Calculated properties

orthorhombic Pt5PdV2 [Pbam] was studied in DFT-r2SCAN, where its magnetic moment on the vanadium atom equals 1.65 Bohr magnetons and its magnetic moment on the palladium atom equals -0.10 Bohr magnetons. orthorhombic SnZn6Cu6 [Immm] was studied in DFT-r2SCAN, where its plasma frequency ω_p equals 5.17 eV, its rms electron group velocity at E_F equals 8.01 ×10⁵ m/s, its product of electrical resistivity ρ and carrier mean free path λ equals 15.7 ×10⁻¹⁶ Ω m², its lowest plasma frequency ω_p equals 4.94 eV, its max. plasma freq. equals 5.30 eV and its ρλ product along the best axis equals 15.1 ×10⁻¹⁶ Ω m². monoclinic Al2AuRh [Cm] was studied in DFT-r2SCAN, where its volume equals 14.8 Å^3/atom. Within r2SCAN+U shifted to the HSE06 gap, tetragonal FeGe2O4 [P4_122] is found to have a calculated absorption edge offset above E_g of 0.47 eV, a photon energy hν at the 10 per micron onset of direct absorption of 3.30 eV, a direct absorption coefficient at 589 nm of 0.00 per μm and a η_max of an ideal 0.5 μm thick solar cell (direct transitions only) of 4.4 %.